compound; symmetry; case; theory; remark; result
Mg5O2Te3; No. 119; -; LDA; doubtful; "mean clamped-ion dielectric constant 5.862; polarization-averaged long-wavelength refractive index 2.421; optical birefringence (extraordinary minus ordinary) -0.012"
half-Heusler TiPtGe; -; (110) biaxial strain, ε_∥ = +3%, ε_⊥ = 0; r2SCAN; -; calculated E_gap 0.9 eV